DFT results

[r2SCAN ΔSCF on r2SCAN+rVV10 geometries] hydroxylated MgO(111), with 13.1 bridging OH per nm², O atom (in C5H5MgO3; bonded to 2 O) of the adsorbed product of the step O-Mg(C5H5)* + O3 → O-Mg(C5H5O3)* (earlier: MgCp2 binds at O-H and loses Cp as CpH), coverage 1.09 per nm² (remark: its lab check passed, but had no case like this; the product may have lower forms): initial-state contribution to the O 1s core-level shift relative to the substrate peak = 4.95 eV
[r2SCAN ΔSCF on r2SCAN+rVV10 geometries] surface-fluorinated monoclinic HfO2(001) bearing 7.6 bridging fluorine atoms per square nanometer, surface O atom (bonded to 2 Hf, and to O of the adsorbate; level with the adsorbate-free surface's top heavy atom) beside adsorbed atomic O, adsorbed at a surface density of 0.95 × 10¹⁴ per cm² (remark: its lab check passed, but had no case like this; one of several forms of this termination; the surface is metastable, as it has a lower form): initial-state contribution to the O 1s core-level shift relative to the substrate peak = 1.42 eV